Compound & Space group & Theory & Remark & Density of states within about 0.2 eV of the Fermi energy [states/eV per atom] \\
\hline
PbSi3C3Sn & P3m1 & rev-vdW-DF2 & doubtful & 0.207 \\